Calculated properties

monoclinic SrZn2F6 in C2/m, #12, -1.2% (001) biaxial strain by SevenNet-l3i5+D3(BJ) (machine-learned potential) -> elastic strain energy 1.236 meV/atom, average in-plane normal stress (+ tensile, − compressive) -1.097 GPa